Calculated properties

When Hf2Cu6C [Fm-3m] is calculated with PBEsol+SOC, the density of states within about 0.2 eV of the Fermi level is 0.817 states/eV per atom.

When tetragonal LaFeCN [P4/nmm, #129] is calculated with BLYP, the density of states within about 0.2 eV of the Fermi level is 0.386 states/eV per atom.

We ran PBEsol on tetragonal RhPd₄Zn₅ [P4/mmm, #123] (uniaxial strain ∥ [001]: +2%) and found that its density of states within about 0.2 eV of the Fermi level is 0.314 states/eV per atom, its energy relative to the unstrained cell is 2.227 meV/atom and its uniaxial stress, positive in tension is 2.338 GPa.

When rhombohedral V₄IrNi₃ [R-3m, #166] (under 3 GPa pressure) is calculated with PBEsol, the density of states within about 0.2 eV of the Fermi level is 1.172 states/eV per atom, the spin polarisation near the Fermi level is -17.05 % and the largest spin moment on one atom is 0.407 μB.